Computed values

Task: estimate the rVV10 result for Ne (neon) (space group Pm-3n) (remark: doubtful: the pseudopotential, basis or grid may have caused an error).
Answer: lowest zone-center optical phonon frequency (negative if imaginary) -85.05 1/cm

Task: estimate the LDA result for CdZn3Se3Te (space group Pmm2).
Answer: lowest zone-center optical phonon frequency (negative if imaginary) 41.23 1/cm

Q: What does r²SCAN+D3(BJ)-ATM give for LN-type zinc metatitanate (-4.5% uniaxial strain along [0001])?
A: The lowest zone-center optical phonon frequency (negative if imaginary) is 129.6 1/cm, the average high-frequency dielectric constant is 5.698, the n_avg (long-wavelength limit, mean over directions) is 2.387 and the optical anisotropy Δn (ne − no) is -0.175.

Q: What does PET-OMAD-S+D3(BJ) (machine-learned potential) give for KAsS2 (space group P-3m1)?
A: The lowest zone-center optical phonon frequency (negative if imaginary) is 31.05 1/cm.

Task: estimate the MACE-MPA-0 (machine-learned potential) result for CrB-type YCo.
Answer: lowest zone-center optical phonon frequency (negative if imaginary) 104.1 1/cm

Task: estimate the PBEsol result for Na5Al2 (space group R-3m).
Answer: lowest zone-center optical phonon frequency (negative if imaginary) 50.82 1/cm, ρab (phonon-limited, 300 K) 45.23 μΩ cm, phonon contribution to the c-axis resistivity at 300 K 34.47 μΩ cm, total EPC strength λ 0.490 and mean free path of electrons at 300 K 5.704 nm

Task: estimate the LDA result for RbAgBr2 (space group R-3m) (on the lattice of RbKBr2).
Answer: lowest zone-center optical phonon frequency (negative if imaginary) -29.45 1/cm, average high-frequency dielectric constant 3.665, n_avg (long-wavelength limit, mean over directions) 1.915 and optical anisotropy Δn (ne − no) -0.135

Q: What does r2SCAN give for L10 AuCu (space group P4/mmm) (+1% uniaxial strain along [100])?
A: The lowest zone-center optical phonon frequency (negative if imaginary) is 135.8 1/cm.